DFT results

crystal	symmetry	method	net magnetization [μB/atom]
AgC₃K₃N₃	P-1, no. 2	PBEsol	0.0
Ga₃Pd₅	Pbam, no. 55	PBE	0.0